DFT (r2SCAN) run on MnBr3 in C2/m, No. 12 finished: highest magnetic moment on any atom = 3.74 Bohr magnetons, μ0M = 0.00 T, energy of the lowest non-ferromagnetic order relative to the ferromagnetic state = -29 meV per magnetic atom
DFT (r2SCAN) run on Mn2CoCuSe4 in I-4, No. 82 finished: ΔEf = -0.6 eV/atom
DFT (PBE) run on PbCe3P in Pm-3m, No. 221 finished: crystallographic density Dx = 7.02 g/cm^3, formation energy with respect to competing phases = 197 meV per atom, E_coh per atom = 4.54 eV/atom, total density of states (TDOS) at EF = 2.77 per eV per atom
the RPA on formation and cohesion (on PBEsol's orbitals) run on α-quartz-type AlPO4 finished: formation energy in the random phase approximation = -2.81 eV/atom, RPA cohesive energy = 5.51 eV/atom [measured: formation enthalpy = -1734 kJ/mol (berlinite, hexagonal, 298 K)]
DFT (PBE) run on Cs2ZrTe2S in Cmcm finished: crystallographic density Dx = 4.04 g/cm^3, E_coh per atom = 3.78 eV/atom
DFT (r2SCAN) run on Fe2NaO4 in P2/m, No. 10 finished: average volume per atom = 12 Å3/atom
DFT (r2SCAN) run on La6MgIn in Fm-3m finished: shear modulus G = 21 GPa, elastic modulus (E) = 53 GPa
DFT (PBE) run on cubic Cs3Sb in Fm-3m, No. 225 finished: average volume per atom = 51 Å3/atom
r2SCAN+rVV10 run on NiKTe in P4/nmm, No. 129 finished: crystallographic density Dx = 4.96 g/cm^3, formation energy with respect to competing phases = 221 meV per atom, E_coh per atom = 3.24 eV/atom
DFT (r2SCAN) run on CrAs2O7 in C2, No. 5, element: Li finished: V_avg for Li intercalation = 4.73 V, Li intercalation capacity = 84 mAh/g
DFT (r2SCAN) run on MgTiB2O6 in R-3, No. 148 finished: net spin moment = 0.0 μB/atom
hybrid DFT (HSE06) run on AlSrLiF6 (LiSAF) finished: calculated smallest direct gap = 9.72 eV, crystallographic density Dx = 3.38 g/cm^3, formation energy with respect to competing phases = -18 meV per atom [measured: optical gap = 10.4 eV (optical absorption edge), density = 3.45 g/cm³ (trigonal, 300 K)]
DFT (r2SCAN) run on TaRuK2O6 in P4/mmm, No. 123 finished: calculated smallest direct gap = 0.59 eV
DFT (r2SCAN) run on CrB2O6 in I-42m, No. 121 finished: average volume per atom = 15 Å3/atom
hybrid DFT (HSE06) run on PbScO2F in Cmcm finished: calculated E_gap = 3.5 eV
DFT (r2SCAN) run on CdB2O4 in P21/c, No. 14 finished: crystallographic density Dx = 4.43 g/cm^3, formation energy with respect to competing phases = 34 meV per atom, E_coh per atom = 5.77 eV/atom